Simulation summary

gaseous Co(allyl), name: (allyl)cobalt
functional: ωB97M-V//ωB97X-D3(BJ)
multiplicity of the most stable spin state: 3

gaseous SiMe(SH), name: methyl(sulfanyl)silicon
functional: ωB97M-V//ωB97X-D3(BJ)
multiplicity of the most stable spin state: 1

gaseous TaH2Cl2⁻, anion of: dichlorodihydridotantalum
functional: ωB97M-V//ωB97X-D3(BJ)
multiplicity of the most stable spin state: 3

gaseous CoO2, name: cobalt dioxide
functional: ωB97M-V//ωB97X-D3(BJ)
remark: a ground state's spin is unsure; spin-contaminated
multiplicity of the most stable spin state: 4

gaseous Ru(NH2)3⁺, cation of: triamidoruthenium
functional: ωB97M-V//ωB97X-D3(BJ)
remark: a ground state's spin is unsure
multiplicity of the most stable spin state: 1

gaseous Ni(acac)Cl, acac: acetylacetonate
functional: ωB97M-V//ωB97X-D3(BJ)
lowest-energy spin multiplicity: 3

gaseous MoS, name: molybdenum monosulfide
functional: ωB97M-V//ωB97X-D3(BJ)
multiplicity of the most stable spin state: 5

gaseous ReF⁻, anion of: rhenium monofluoride
functional: ωB97M-V//ωB97X-D3(BJ)
multiplicity of the most stable spin state: 6

gaseous Zr(NMe2)3
functional: ωB97M-V//PBE0-D3(BJ)
multiplicity (2S + 1) of the ground state: 2

gaseous W(C2Me2)(CO)5, C2Me2: 2-butyne
functional: ωB97M-V//PBE0-D3(BJ)
multiplicity (2S + 1) of the ground state: 1

gaseous RuH2, name: ruthenium dihydride
functional: ωB97M-V//ωB97X-D3(BJ)
multiplicity of the most stable spin state: 3

gaseous Al(NCO)2⁻, anion of: bis(isocyanato)aluminium
functional: ωB97M-V//ωB97X-D3(BJ)
multiplicity of the most stable spin state: 1

gaseous RuCl
functional: ωB97M-V//PBE0-D3(BJ)
remark: spin-orbit coupling is treated only roughly
multiplicity (2S + 1) of the ground state: 4

gaseous Pt(dmamp)2, dmamp: 1-dimethylamino-2-methyl-2-propoxo
functional: ωB97M-V//PBE0-D3(BJ)
multiplicity (2S + 1) of the ground state: 1

gaseous Mo(OAc)2, name: bis(acetato)molybdenum
functional: ωB97M-V//ωB97X-D3(BJ)
multiplicity of the most stable spin state: 5

gaseous AlCl(NiPr2)⁺, cation of: chloro(diisopropylamido)aluminium
functional: ωB97M-V//ωB97X-D3(BJ)
multiplicity of the most stable spin state: 1

gaseous LaI2⁻, anion of: lanthanum diiodide
functional: ωB97M-V//ωB97X-D3(BJ)
multiplicity of the most stable spin state: 1

gaseous TaF3Cl⁻, anion of: chlorotrifluorotantalum
functional: ωB97M-V//ωB97X-D3(BJ)
multiplicity of the most stable spin state: 1

gaseous Ir(EtCp)(cod), cod: 1,5-cyclooctadiene
functional: ωB97M-V//PBE0-D3(BJ)
multiplicity (2S + 1) of the ground state: 1

gaseous [WF5]2
functional: ωB97M-V//PBE0-D3(BJ)
remark: a ground state's spin is unsure
multiplicity (2S + 1) of the ground state: 3

gaseous Rh(OH)3, name: trihydroxorhodium
functional: ωB97M-V//ωB97X-D3(BJ)
multiplicity of the most stable spin state: 1

gaseous IrClBr2⁻, anion of: dibromochloroiridium
functional: ωB97M-V//ωB97X-D3(BJ)
remark: a ground state's spin is unsure
multiplicity of the most stable spin state: 2

gaseous WCp(CO)2⁻, anion of: dicarbonyl(cyclopentadienyl)tungsten
functional: ωB97M-V//ωB97X-D3(BJ)
remark: a ground state's spin is unsure
multiplicity of the most stable spin state: 3

gaseous SnOBr⁻, anion of: bromooxotin
functional: ωB97M-V//ωB97X-D3(BJ)
multiplicity of the most stable spin state: 1

gaseous COBr⁺, cation of: bromooxocarbon
functional: ωB97M-V//ωB97X-D3(BJ)
multiplicity of the most stable spin state: 1

gaseous Ir(iPr-amd)(CO)⁻, anion of: carbonyl(N,N'-diisopropylacetamidinato)iridium
functional: ωB97M-V//ωB97X-D3(BJ)
multiplicity of the most stable spin state: 2

gaseous RuH(CO)4⁺, cation of: tetracarbonylhydridoruthenium
functional: ωB97M-V//ωB97X-D3(BJ)
multiplicity of the most stable spin state: 1

gaseous TiClBr2⁻, anion of: dibromochlorotitanium
functional: ωB97M-V//ωB97X-D3(BJ)
multiplicity of the most stable spin state: 3

gaseous TiBr2⁺, cation of: titanium dibromide
functional: ωB97M-V//ωB97X-D3(BJ)
multiplicity of the most stable spin state: 2

gaseous Nb(OMe), name: methoxoniobium
functional: ωB97M-V//ωB97X-D3(BJ)
multiplicity of the most stable spin state: 5

gaseous CuCp2⁺, rearranged, cation of: bis(cyclopentadienyl)copper
functional: ωB97M-V//ωB97X-D3(BJ)
multiplicity of the most stable spin state: 1

gaseous Mo(PMe3)⁻, anion of: (trimethylphosphine)molybdenum
functional: ωB97M-V//ωB97X-D3(BJ)
multiplicity of the most stable spin state: 6